First-principles data

## VMo2NbSe8 in P-6m2, As substituting for Se (site 4 of 4), 1 in 24
LDA results
maximum spin magnetic moment on a single atom: 0.654 μB

## Hf4O in R-3
BEEF-vdW results
computed electronic gap between occupied and empty levels: 0.000 eV